DFT results

Compound	Space group	Method	Result	experiment
MoWTe$_4$	P$\bar{6}$m2, no. 187	rev-vdW-DF2	density 8.602 g/cm³; mean distance to the nearest neighbour 2.734 Å; lattice constant a 3.535 Å; lattice constant c 14.09 Å; mean distance from the Te site to its 3 nearest neighbours 2.734 Å	-
KNaNb$_2$O$_6$ (potassium sodium niobate)	R3m, no. 160	DFT (PBE)	density 4.371 g/cm³; mean distance to the nearest neighbour 2.048 Å; lattice constant a 5.681 Å; lattice constant c 14.02 Å; mean distance from the K site to its 6 nearest neighbours 2.801 Å	K0.5Na0.5NbO3 (alloy, monoclinic perovskite): density 4.54 g/cm³ (ceramic, X-ray density, X-ray diffraction)